DFT results

monolayer Al2SeTe2 in the α-In2Se3 structure with atomic sequence Te–Al–Se–Al–Te from bottom to top, uniform P reversal with clamped lattice, initial state with the 4-coordinated metal below and the 6-coordinated metal above, s the all-atom path length | r²SCAN+rVV10 (remark: not checked against measurements) | ΔE at s = 2.04 Å: 114.4 meV per 5-atom cell | ΔE at s = 2.29 Å: 114.9 meV per 5-atom cell